VZr2HfN4 in No. 10
functional: HSE06 hybrid DFT
formation energy: -1.72 eV per atom

PbSnGe4 in No. 44
functional: r2SCAN meta-GGA
formation energy: 0.13 eV per atom

InRh3Mg2 in No. 65
functional: HSE06 hybrid DFT
formation energy: -0.69 eV per atom

YZr2N3 in I4/mmm
functional: r2SCAN+SOC
formation energy: -1.93 eV per atom

V2MgTe4 in No. 12
functional: SOGGA
formation energy: -0.42 eV per atom

AlGa4In2AsSb6 in No. 8
functional: r2SCAN meta-GGA
formation energy: -0.25 eV per atom

AuTa4 in No. 87
functional: PET-OMAD-S (machine-learned potential)
formation energy: -0.01 eV per atom

Gd3Te2Se in No. 164
functional: HSE06 hybrid DFT
remark: not the ground state
formation energy: -1.64 eV per atom

Mo4STe7 in No. 156
functional: DFT-LDA
remark: doubtful: it includes the strain energy of another functional's geometry
formation energy: -0.32 eV per atom

ZrWS2Se2 in No. 156
functional: rVV10
formation energy: -0.93 eV per atom

Ga2BaO4 in No. 227
functional: r2SCAN meta-GGA
formation energy: -2.08 eV per atom

Rb3Ag3Sb2 in R-3m
functional: WC
remark: doubtful: it includes the strain energy of another functional's geometry
formation energy: -0.30 eV per atom

Ca3Cu2Ga in P4/mmm
functional: HSE06 hybrid DFT
formation energy: -0.14 eV per atom

LuAsO4 in I41/a
functional: HSE06 hybrid DFT
formation energy: -2.45 eV per atom

CaMgTl2 in Fm-3m
functional: SevenNet-l3i5 (machine-learned potential)
formation energy: -0.28 eV per atom

CGeSi8 in No. 160
functional: PET-MAD-S 1.6 (machine-learned potential)
formation energy: 0.20 eV per atom